First-principles data

crystal; system; method; remark; result
amorphous Al2O3 capacitor with TiN(001) electrodes; "Al atom (bonded to 5 O at 1.82 to 2.11 Å and 1 N at 2.00 Å; bonded to the added O; 2.0 Å into the amorphous Al2O3 from the electrode's outer plane) at interstitial O (1.9 Å into the amorphous Al2O3 from the electrode's outer plane) in a stack"; r2SCAN ΔSCF; "atoms' shifts narrowly missed their lab check; one small model of the interface; the stack has a lower, rebuilt form; includes a wider rearrangement of the stack; the frozen core made Al's shifts 12% off in test molecules"; Al 2p core-level shift relative to the same atom in the defect-free structure -0.52 eV
amorphous ZrO2 on amorphous Al2O3; "Al atom (bonded to 4 O at 1.74 to 1.83 Å; 2.9 Å from the defect's centre; 1.7 Å into the amorphous Al2O3 from the interface) at an O vacancy (charge +2; 0.9 Å into the amorphous Al2O3 from the interface) in a stack"; HSE06 ΔSCF; "atoms' shifts narrowly missed their lab check; one small model of the interface; includes a wider rearrangement of the stack; atoms move off their sites; the frozen core made Al's shifts 12% off in test molecules"; Al 2p CLS vs. mean BE inside defect-free a-Al2O3 0.61 eV
amorphous-Al2O3/bixbyite-In2O3(001) stack; "Al atom (bonded to 3 O at 1.74 to 1.81 Å and 1 Al at 2.69 Å; 1.5 Å from the defect's centre; 0.9 Å into the amorphous Al2O3 from the interface) at an O vacancy (charge 0; 1.9 Å into the amorphous Al2O3 from the interface) in a stack"; HSE06 ΔSCF; "atoms' shifts narrowly missed their lab check; one small model of the interface; the frozen core made Al's shifts 12% off in test molecules"; Al 2p core-level shift relative to the same atom in the defect-free structure -0.93 eV
amorphous Al2O3 on amorphous In3GaZn2O8; "Al atom (bonded to 3 O at 1.72 to 1.80 Å and 1 Al at 2.75 Å; 1.6 Å from the defect's centre; 0.4 Å into the amorphous Al2O3 from the interface) at an O vacancy (charge 0; 1.2 Å into the amorphous Al2O3 from the interface) in a stack"; r2SCAN ΔSCF on HSE06 geometries; "atoms' shifts narrowly missed their lab check; one small model of the interface; the frozen core made Al's shifts 12% off in test molecules"; Al 2p core-level shift relative to the same atom in the defect-free structure -0.56 eV